Formula; Space group; System; Functional; Remark; Result
Ag2AlTe3(010); Cc, No. 9; 13.3 Å slab; HSE06 hybrid DFT; doubtful: it includes the strain energy of another functional's geometry; surface energy σ 0.35 J m⁻²
Al2AsSb; Pmm2, No. 25; neutral Al on the As site (site 2 of 2), 48-atom supercell, referenced to the pure elements; HSE06 hybrid DFT; doubtful: it includes the strain energy of another functional's geometry; ΔEf 4.03 eV
InBi; P4/nmm; Lu substituting for In, 25% Lu; PBEsol+D3(BJ); -; D(E) averaged from about 0.4 eV below to about 0.4 eV above EF 0.509 states/eV per atom
BaTeS3(001); Pnma, No. 62; 22.0 Å slab; HISS; -; electron affinity 2.48 eV
GaAl2PAs2; Immm, No. 71; -; DFT (PBEsol); -; volume per atom 17.6 A^3/atom
Nb3Al2C; P4_132, No. 213; C-site F, sublattice concentration 1/4; r2SCAN meta-GGA; -; "a-axis length 7.108 Å; average nearest-neighbor distance at the 6-coordinate dopant site 2.312 Å; lattice volume change on a per-atom basis 0.563 %"
LaScTl2Se4; P2/m, No. 10; Tl-site Zn (site 2 of 2), sublattice concentration 1/8; DFT-LDA; -; "calculated largest spacing between adjacent energy levels near the Fermi level 0.725 eV; calculated ε(lowest unoccupied) − ε(highest occupied) 0.000 eV"
TiNb2Mo3; Amm2, No. 38; -; DFT (PBEsol); -; incompressibility 212 GPa
Y2ZnGa3; P3m1, No. 156; -; HSE06 hybrid DFT; -; D(E) averaged from about 0.2 eV below to about 0.2 eV above EF 0.398 states/eV per atom
MgZrCo2(110); Fm-3m, No. 225; 4.3 Å slab; DFT (PBEsol); -; surface energy σ 1.82 J m⁻²
ScAl2Si; P4/mmm, No. 123; -; HSE06 hybrid DFT; -; D(E) averaged from about 0.4 eV below to about 0.4 eV above EF 0.325 states/eV per atom
Al8Sb3P5; C2, No. 5; -; mBEEF; -; electron effective mass 0.43 m0